First-principles data

With HSE06, we obtain for InSc<sub>2</sub>N<sub>3</sub> [P4/nmm, #129] a calculated direct band gap of 1.280 eV. Calculations on the (001) facet of InPd [P2<sub>1</sub>3, #198] (5.2 Å thick layer) with HSE06 yield a calculated VBM–CBM gap of 0.00 eV. When bulk InPd (B2, Pm-3m) is measured, the band gap is 0 eV (a metal, no gap). With HSE06, we obtain for In<sub>6</sub>NiRh<sub>5</sub> [P2/m, #10] a density of states N(E) averaged over approximately E<sub>F</sub> ± 0.4 eV of 0.287 states/eV per atom. Calculations on the O<sub>i</sub><sup>0</sup> defect in ZnSr<sub>4</sub> [I4/mmm, #139] (Zn-rich case, periodic cell with 25 atoms) with HSE06 (remark: doubtful: it includes the strain energy of another functional's geometry) yield a formation energy of -5.13 eV. Calculations on the (100) surface of ZnInNO [Pca21] (14.7 Å film) with SOGGA yield a calculated VBM–CBM gap of 0.36 eV. With optB88-vdW, we obtain for the (10-10) facet of AlLa<sub>6</sub>Sb<sub>2</sub> [P-62m, #189] (14.7 Å thick layer) (remark: doubtful: it includes the strain energy of another functional's geometry) a surface energy γ of 0.87 J/m2. With r²SCAN+D3(BJ), we obtain for the Sc<sub>Zr</sub> defect in ZrHf<sub>2</sub>S<sub>4</sub>Se<sub>2</sub> [P1, #1] (substitution level 1/4) a ΔE<sub>sub</sub> of 0.36 eV. Calculations on the Ga<sub>In</sub><sup>0</sup> defect (next to 1 In, 1 S and 2 Se) in GaIn<sub>3</sub>Se<sub>2</sub>S<sub>2</sub> [Pm, #6] (32-atom cell, chemical potentials of the pure elements) with HSE06+D3(BJ) (remark: doubtful: it includes the strain energy of another functional's geometry) yield a formation energy of -0.13 eV.